{"formula": "Zr2Ni2P3", "sg": "C2/m", "xc": "DFT-r2SCAN", "bare plasma frequency ωpl [eV]": 2.58, "RMS Fermi velocity [×10⁵ m/s]": 3.24, "figure of merit ρ0λ [×10⁻¹⁶ Ω m²]": 26.3, "lowest plasma frequency ωp [eV]": 2.49, "max. plasma freq. [eV]": 2.68, "product of bulk resistivity and mean free path (ρ0λ) along the optimal axis [×10⁻¹⁶ Ω m²]": 23.0}
{"formula": "Ta2V3Si", "sg": "P6_3/mmc", "xc": "DFT-r2SCAN", "bare plasma frequency ωpl [eV]": 3.44, "RMS Fermi velocity [×10⁵ m/s]": 2.75, "figure of merit ρ0λ [×10⁻¹⁶ Ω m²]": 12.5, "lowest plasma frequency ωp [eV]": 3.11, "max. plasma freq. [eV]": 4.02, "product of bulk resistivity and mean free path (ρ0λ) along the optimal axis [×10⁻¹⁶ Ω m²]": 9.38}
{"formula": "Ca9Sb3N2", "sg": "P-3m1", "xc": "r²SCAN+rVV10", "bare plasma frequency ωpl [eV]": 2.21, "RMS Fermi velocity [×10⁵ m/s]": 4.76, "figure of merit ρ0λ [×10⁻¹⁶ Ω m²]": 50.6, "lowest plasma frequency ωp [eV]": 2.02, "max. plasma freq. [eV]": 2.30, "product of bulk resistivity and mean free path (ρ0λ) along the optimal axis [×10⁻¹⁶ Ω m²]": 47.3}
{"formula": "V12WSi3", "sg": "Pmmm", "xc": "DFT-r2SCAN", "bare plasma frequency ωpl [eV]": 2.02, "RMS Fermi velocity [×10⁵ m/s]": 1.48, "figure of merit ρ0λ [×10⁻¹⁶ Ω m²]": 19.3, "lowest plasma frequency ωp [eV]": 1.98, "max. plasma freq. [eV]": 2.05, "product of bulk resistivity and mean free path (ρ0λ) along the optimal axis [×10⁻¹⁶ Ω m²]": 18.5}
{"formula": "EuPd2P2", "sg": "I4/mmm", "xc": "DFT-r2SCAN", "bare plasma frequency ωpl [eV]": 3.68, "RMS Fermi velocity [×10⁵ m/s]": 4.25, "figure of merit ρ0λ [×10⁻¹⁶ Ω m²]": 16.2, "lowest plasma frequency ωp [eV]": 3.40, "max. plasma freq. [eV]": 4.18, "product of bulk resistivity and mean free path (ρ0λ) along the optimal axis [×10⁻¹⁶ Ω m²]": 13.0}
{"formula": "FePt3", "sg": "Pmmn", "xc": "DFT-r2SCAN", "bare plasma frequency ωpl [eV]": 4.60, "RMS Fermi velocity [×10⁵ m/s]": 4.34, "figure of merit ρ0λ [×10⁻¹⁶ Ω m²]": 12.4, "lowest plasma frequency ωp [eV]": 4.23, "max. plasma freq. [eV]": 4.87, "product of bulk resistivity and mean free path (ρ0λ) along the optimal axis [×10⁻¹⁶ Ω m²]": 11.8}
{"formula": "Pr3NiGa10", "sg": "Pmmm", "xc": "DFT-r2SCAN", "bare plasma frequency ωpl [eV]": 3.53, "RMS Fermi velocity [×10⁵ m/s]": 6.21, "figure of merit ρ0λ [×10⁻¹⁶ Ω m²]": 25.9, "lowest plasma frequency ωp [eV]": 2.08, "max. plasma freq. [eV]": 4.08, "product of bulk resistivity and mean free path (ρ0λ) along the optimal axis [×10⁻¹⁶ Ω m²]": 19.4}
{"formula": "Ta3WMo4", "sg": "P4/mmm", "xc": "DFT-r2SCAN", "bare plasma frequency ωpl [eV]": 7.09, "RMS Fermi velocity [×10⁵ m/s]": 8.27, "figure of merit ρ0λ [×10⁻¹⁶ Ω m²]": 8.58, "lowest plasma frequency ωp [eV]": 6.30, "max. plasma freq. [eV]": 7.46, "product of bulk resistivity and mean free path (ρ0λ) along the optimal axis [×10⁻¹⁶ Ω m²]": 7.78}